Computed values

| formula | symmetry | functional | result |
|---|---|---|---|
| Ir5Ag | P4/mmm | optPBE-vdW | lowest zone-center optical phonon frequency (negative if imaginary) 61.58 cm⁻¹ |
| Mg2Ga | P-62c | AM05 | calculated bandgap energy 0.00 eV |